Computed values

Formula; Symmetry; System; Theory; Average linear-response Hubbard U [eV]; Linear-response inter-site V averaged over the ligands [eV]; d-projected weight at the valence-band maximum (VBM) within PBEsol+U+V [%]
Fe6O8(OH)2·H2O; C2; element: Fe; PBEsol+U+V; 6.17; 1.04; 17
K2CuCo2(SH)S3; Aem2; element: Co; PBEsol+U+V; 6.34; 0.42; 43
CoFeSc2GaO7; P6_3mc; element: Fe; PBEsol+U+V; 6.25; 1.26; 20